DFT results

| compound | symmetry | functional | result |
|---|---|---|---|
| Zr₂Ti₂SiGe | Imma, orthorhombic | PBEsol | atomic volume 17.4 Å³/atom |
| Mg₂OsRuO₈ | P2, monoclinic | r2SCAN | net spin moment 0.16 μB/atom |
| TiMoS₄ | R3m, rhombohedral | HSE06+D3(BJ) | density of states within about 0.2 eV of the Fermi energy 0.153 states/eV per atom; G_VRH 42.18 GPa; E_VRH 103.7 GPa; stiffness matrix element C11 219.0 GPa; stiffness matrix element C12 66.61 GPa; stiffness matrix element C13 13.10 GPa |
| Ba₂Sr₂ZnCd | Amm2, orthorhombic | vdW-DF3-opt1 | formation energy -0.21 eV per atom |